First-principles data

- antiperovskite Mg3AsN [Pm-3m]: HSE06 computed band gap Eg 2.3 eV
- Sc3Ir4Zn [P4/mmm, #123]: r2SCAN computed band gap Eg 0.0 eV
- Na2ZrGeS5 [Cmc2_1, #36]: HSE06 computed band gap Eg 1.9 eV
- NaSrPaO4 [Imma, #74]: r2SCAN computed band gap Eg 3.6 eV
- Ca2Cu2HfS5 [C2/m, #12]: HSE06 computed band gap Eg 1.0 eV
- Mn2FeAs2 [Ibam, #72]: HSE06 computed band gap Eg 0.0 eV
- YMn4Am3O12 [Pm, #6]: HSE06 computed band gap Eg 1.8 eV
- FrMnVF6 [Imma, #74]: r²SCAN+U computed band gap Eg 1.8 eV
- MoCl5 [P-1, #2]: r²SCAN+U+rVV10 computed band gap Eg 0.7 eV
- BaAu2SiSe3S [P1, #1]: r²SCAN+rVV10 computed band gap Eg 1.0 eV
- C11H18N2O3S2 [P-1, #2]: HSE06 computed band gap Eg 4.1 eV
- Ag2MgSnTe4 [I-4, #82]: r²SCAN+rVV10 computed band gap Eg 0.7 eV
- Fe2Pd6Ga [C2/m, #12]: r2SCAN computed band gap Eg 0.0 eV
- K4CdBr6 [R-3c, #167]: HSE06 computed band gap Eg 4.5 eV
- NaAg2RhF8 [P-1]: r2SCAN computed band gap Eg 0.1 eV
- Fe2Pd8Te [C2/m, #12]: HSE06 computed band gap Eg 0.0 eV
- CaYAgTe2S [Cmcm]: HSE06 computed band gap Eg 1.5 eV
- LiGaCrO4 [C2/c, #15]: r²SCAN+U computed band gap Eg 0.7 eV
- K2B2Se7 [C2/c, #15]: r²SCAN+rVV10 computed band gap Eg 2.0 eV
- rhombohedral ErOF: HSE06 (remark: 4f levels left out) computed band gap Eg 6.9 eV
- VP4O12 [P2_1, #4]: HSE06 computed band gap Eg 3.1 eV
- Cs2PdCl2F4 [I4/mmm, #139]: HSE06 computed band gap Eg 2.9 eV
- C13H10Cl2N2O [P-1, #2]: HSE06 computed band gap Eg 3.5 eV
- C13H9AgN4O3 [Cc, #9]: HSE06 computed band gap Eg 2.7 eV